| crystal | space group | system | method | remark | defect formation enthalpy ΔH_f [eV] |
|---|---|---|---|---|---|
| InAl3AsSb3 | Amm2 | neutral Al vacancy defect (next to 1 As and 3 Sb), 32-atom cell, chemical potentials of the pure elements | GGA-PBEsol | - | 2.66 |
| Zr3In | I4/mmm | neutral antisite In on the Zr sublattice (site 1 of 2), 36-atom supercell, Zr-rich conditions | r²SCAN | - | 1.04 |
| W2CrSe4Te2 | P3m1 | neutral antisite Te on the W sublattice (site 2 of 2), 36-atom cell, chemical potentials of the pure elements | SCAN | doubtful: it includes the strain energy of another functional's geometry | 4.18 |
| VCo8 | I4/mmm | neutral Co vacancy defect (next to 11 Co and 1 V), 27-atom supercell, V-rich conditions | MACE-MPA-0 (machine-learned potential) | - | 1.86 |
| Cs2TiSb2 | Ibam | neutral interstitial Cs, 30-atom cell, chemical potentials of the pure elements | r2SCAN+rVV10 | doubtful: it includes the strain energy of another functional's geometry | -0.21 |
| Zr4ZnO2 | P21/m | neutral Zn vacancy defect, 28-atom cell, chemical potentials of the pure elements | GGA-PBEsol | - | 1.44 |
| HgZn7S4Te4 | P3m1 | neutral S vacancy (site 4 of 4), 48-atom cell, from the pure elements | PBEsol+D3(BJ) | doubtful: it includes the strain energy of another functional's geometry | 4.05 |
| BaMg3La2 | P4/mmm | neutral interstitial O atom, 24-atom cell, chemical potentials of the pure elements | GGA-PBEsol | - | -5.07 |
| Sn3Se4 | R-3m | neutral O interstitial, 28-atom cell, Se-rich | r2SCAN+rVV10 | - | -0.42 |
| CdZn3Te4 | R3m | neutral antisite Cd on the Te sublattice (site 4 of 4), 32-atom cell, chemical potentials of the pure elements | DFT-LDA | doubtful: it includes the strain energy of another functional's geometry | 3.01 |
| Si5C3 | I-42m | neutral Si interstitial, 32-atom cell, C-rich | SevenNet-0 (machine-learned potential) | - | 3.20 |
| SnSi2 | P2/m | neutral antisite Si on the Sn sublattice (next to 2 Si and 2 Sn), 24-atom supercell, Sn-rich conditions | r²SCAN | - | -0.44 |
| Ga3AlN4 | Fmm2 | neutral antisite Al on the Ga sublattice (site 1 of 3), 32-atom cell, chemical potentials of the pure elements | r²SCAN | - | -1.91 |
| CsGaSe2 | C2/c | neutral Cs vacancy defect, 32-atom cell, chemical potentials of the pure elements | r2SCAN+D3(BJ)-ATM | doubtful: it includes the strain energy of another functional's geometry | 4.17 |
| In5AlAs6 | Pm | neutral In vacancy (site 4 of 5), 24-atom cell, from the pure elements | GGA-PBEsol | doubtful | 3.19 |
| PtAu15 | P-6m2 | neutral Au vacancy (site 5 of 5), 32-atom cell, Pt-rich | GGA-PBEsol | - | 0.68 |